Relaxed structures from a DFT study of these cases:
- MoF6 adsorbed on Ge(100)-(2×1), with one H on each dimer atom
- the reaction Ge-H* + MoF6 → Ge-F* + MoHF5 on Ge(100)-(2×1), with one H on each dimer atom
- the reaction Ge-H* + MoF6 → Ge-MoF5* + HF on Ge(100)-(2×1), with one H on each dimer atom
- the reaction MoF6 → MoF5* + F* on Ge(100)-(2×1), with one H on each dimer atom

They can include metastable forms and reference structures, such as a clean host or a free molecule. Learned potentials proposed many of the starting structures, and made any amorphous part.

A slab (F6Ge56H24Mo, net moment 1 μB), relaxed in r2SCAN+rVV10 with the first 32 atoms held:
87
Lattice="11.3135 0 0 0 11.3135 0 0 0 30" pbc="T T F"
H 3.677 0.849 6.007
H 9.331 0.846 6
H 4.808 1.98 6.007
H 10.467 1.982 6
H 0.846 3.674 6
H 6.505 3.677 6.007
H 1.982 4.811 6
H 7.637 4.808 6.007
H 3.674 6.503 6
H 9.334 6.505 6.007
H 4.811 7.639 6
H 10.465 7.637 6.007
H 0.849 9.334 6.007
H 6.503 9.331 6
H 1.98 10.465 6.007
H 7.639 10.467 6
Ge 2.828 0 6.937
Ge 8.485 0 6.937
Ge 0 2.828 6.937
Ge 5.657 2.828 6.937
Ge 2.828 5.657 6.937
Ge 8.485 5.657 6.937
Ge 0 8.485 6.937
Ge 5.657 8.485 6.937
Ge 1.414 1.414 8.352
Ge 7.071 1.414 8.352
Ge 4.243 4.243 8.352
Ge 9.899 4.243 8.352
Ge 1.414 7.071 8.352
Ge 7.071 7.071 8.352
Ge 4.243 9.899 8.352
Ge 9.899 9.899 8.352
Ge 11.292 0.021 9.772
Ge 8.505 2.806 9.764
Ge 2.809 2.853 9.772
Ge 0.026 5.636 9.766
Ge 5.634 5.679 9.777
Ge 2.852 8.464 9.769
Ge 8.46 8.506 9.772
Ge 5.675 11.292 9.769
Ge 4.243 1.416 11.095
Ge 7.07 4.235 11.09
Ge 9.905 7.069 11.085
Ge 1.418 9.897 11.092
Ge 9.891 1.414 11.253
Ge 1.43 4.262 11.261
Ge 4.24 7.076 11.268
Ge 7.05 9.887 11.259
Ge 8.493 5.651 12.448
Ge 2.829 0 12.464
Ge 5.661 2.823 12.47
Ge 0.004 8.479 12.458
Ge 0.005 2.843 12.726
Ge 8.471 11.301 12.732
Ge 2.834 5.676 12.785
Ge 5.645 8.477 12.784
Ge 1.483 1.342 13.995
Ge 6.984 1.472 14.021
Ge 4.35 4.167 14.033
Ge 9.83 4.332 14.008
Ge 7.185 6.978 14.01
Ge 9.948 9.794 13.98
Ge 1.315 7.175 14.056
Ge 4.134 9.99 14.051
Ge 5.119 0.535 15.322
Ge 3.355 2.295 15.284
Ge 7.99 3.321 15.274
Ge 6.251 5.091 15.306
Ge 10.74 6.213 15.319
Ge 2.237 9.072 15.327
Ge 0.466 10.812 15.265
Ge 8.98 8.004 15.368
F 4.352 7.191 15.783
F 7.913 10.42 16.218
H 5.014 7.697 16.264
H 2.944 2.691 16.71
H 8.402 2.92 16.697
H 11.163 5.772 16.729
H 0.049 11.233 16.68
H 5.469 0.186 16.768
H 5.94 5.398 16.772
H 2.544 8.768 16.794
F 6.09 8.529 16.868
Mo 7.879 9.039 17.544
F 7.945 7.326 18.199
F 9.544 9.378 18.311
F 7.033 10.419 18.481

A slab (F5Ge56H23Mo, net moment 1 μB), relaxed in r2SCAN+rVV10 with the first 32 atoms held:
85
Lattice="11.3135 0 0 0 11.3135 0 0 0 30" pbc="T T F"
H 3.677 0.849 6.007
H 9.331 0.846 6
H 4.808 1.98 6.007
H 10.467 1.982 6
H 0.846 3.674 6
H 6.505 3.677 6.007
H 1.982 4.811 6
H 7.637 4.808 6.007
H 3.674 6.503 6
H 9.334 6.505 6.007
H 4.811 7.639 6
H 10.465 7.637 6.007
H 0.849 9.334 6.007
H 6.503 9.331 6
H 1.98 10.465 6.007
H 7.639 10.467 6
Ge 2.828 0 6.937
Ge 8.485 0 6.937
Ge 0 2.828 6.937
Ge 5.657 2.828 6.937
Ge 2.828 5.657 6.937
Ge 8.485 5.657 6.937
Ge 0 8.485 6.937
Ge 5.657 8.485 6.937
Ge 1.414 1.414 8.352
Ge 7.071 1.414 8.352
Ge 4.243 4.243 8.352
Ge 9.899 4.243 8.352
Ge 1.414 7.071 8.352
Ge 7.071 7.071 8.352
Ge 4.243 9.899 8.352
Ge 9.899 9.899 8.352
Ge 11.292 0.022 9.771
Ge 2.807 2.85 9.772
Ge 8.507 2.806 9.762
Ge 0.023 5.634 9.764
Ge 5.634 5.679 9.772
Ge 2.853 8.464 9.763
Ge 8.462 8.508 9.771
Ge 5.676 11.294 9.767
Ge 4.242 1.414 11.097
Ge 7.07 4.235 11.087
Ge 9.901 7.067 11.084
Ge 1.421 9.898 11.088
Ge 9.891 1.415 11.256
Ge 1.413 4.245 11.26
Ge 4.24 7.075 11.261
Ge 7.065 9.904 11.259
Ge 8.485 5.654 12.449
Ge 0.005 8.481 12.448
Ge 5.664 2.823 12.466
Ge 2.833 11.306 12.468
Ge 8.482 0.003 12.747
Ge 11.305 2.831 12.743
Ge 2.823 5.664 12.75
Ge 5.655 8.489 12.752
Ge 1.488 1.325 14.01
Ge 6.982 1.491 14.039
Ge 4.333 4.167 14.01
Ge 9.809 4.336 14.022
Ge 7.175 7.001 13.997
Ge 1.313 7.156 14.029
Ge 9.97 9.795 13.986
Ge 4.16 9.984 14.043
Ge 5.121 0.534 15.32
Ge 3.358 2.296 15.279
Ge 7.945 3.367 15.297
Ge 6.197 5.148 15.29
Ge 10.744 6.213 15.311
Ge 8.988 8.007 15.348
Ge 2.285 9.021 15.302
Ge 0.506 10.772 15.284
F 7.944 10.433 16.194
H 2.956 2.7 16.706
H 8.337 2.987 16.731
H 5.799 5.528 16.72
H 11.17 5.786 16.724
H 2.664 8.635 16.737
H 0.108 11.164 16.712
H 5.464 0.187 16.768
F 6.112 8.526 16.772
Mo 7.806 9.019 17.481
F 7.9 7.303 18.137
F 9.458 9.342 18.3
F 7.005 10.412 18.437

A slab (F5Ge56H23Mo), relaxed in r2SCAN+rVV10 with the first 32 atoms held:
85
Lattice="11.3135 0 0 0 11.3135 0 0 0 30" pbc="T T F"
H 3.677 0.848 6.007
H 9.331 0.846 6
H 4.808 1.98 6.007
H 10.467 1.982 6
H 0.846 3.674 6
H 6.505 3.677 6.007
H 1.982 4.811 6
H 7.637 4.808 6.007
H 3.674 6.503 6
H 9.334 6.505 6.007
H 4.811 7.639 6
H 10.465 7.637 6.007
H 0.848 9.334 6.007
H 6.503 9.331 6
H 1.98 10.465 6.007
H 7.639 10.467 6
Ge 2.828 0 6.937
Ge 8.485 0 6.937
Ge 0 2.828 6.937
Ge 5.657 2.828 6.937
Ge 2.828 5.657 6.937
Ge 8.485 5.657 6.937
Ge 0 8.485 6.937
Ge 5.657 8.485 6.937
Ge 1.414 1.414 8.352
Ge 7.071 1.414 8.352
Ge 4.243 4.243 8.352
Ge 9.899 4.243 8.352
Ge 1.414 7.071 8.352
Ge 7.071 7.071 8.352
Ge 4.243 9.899 8.352
Ge 9.899 9.899 8.352
Ge 11.29 0.022 9.76
Ge 2.807 2.849 9.761
Ge 8.507 2.81 9.756
Ge 0.023 5.63 9.757
Ge 5.635 5.682 9.762
Ge 2.855 8.463 9.753
Ge 8.46 8.508 9.761
Ge 5.676 11.291 9.758
Ge 4.242 1.41 11.087
Ge 7.064 4.239 11.086
Ge 9.902 7.069 11.08
Ge 1.429 9.904 11.076
Ge 9.89 1.416 11.251
Ge 1.412 4.241 11.257
Ge 4.242 7.076 11.257
Ge 7.066 9.901 11.257
Ge 5.66 2.817 12.449
Ge 8.5 5.647 12.449
Ge 0.027 8.472 12.425
Ge 2.834 11.308 12.457
Ge 8.466 0.015 12.712
Ge 11.308 2.82 12.713
Ge 2.832 5.657 12.711
Ge 5.645 8.503 12.728
Ge 10.002 9.835 13.938
Ge 1.486 1.325 14.001
Ge 6.972 1.492 14.031
Ge 4.32 4.154 13.985
Ge 9.81 4.305 14.017
Ge 7.116 6.966 13.991
Ge 1.345 7.153 14.009
Ge 4.157 9.992 14.04
Ge 9.081 7.944 15.159
Ge 5.103 0.55 15.302
Ge 3.339 2.309 15.256
Ge 7.942 3.356 15.284
Ge 6.168 5.109 15.275
Ge 10.811 6.152 15.269
Ge 2.295 9.012 15.286
Ge 0.524 10.77 15.265
F 7.391 9.941 15.875
H 2.945 2.716 16.685
H 8.327 2.986 16.723
H 5.74 5.49 16.694
H 11.153 5.818 16.727
H 2.658 8.63 16.727
H 0.101 11.149 16.692
H 5.435 0.222 16.76
F 5.89 8.264 17.074
Mo 7.703 8.67 17.235
F 7.821 6.865 17.648
F 9.355 8.714 18.098
F 7.4 10.162 18.293
